Calculated properties

HSE06 run on Li4TeSeO8 (P2221) (remark: doubtful: it includes the strain energy of another functional's geometry) finished: Li2TeO4–Li2SeO4 mixing energy (P4122 endmembers as reference) = 7.412 meV per atom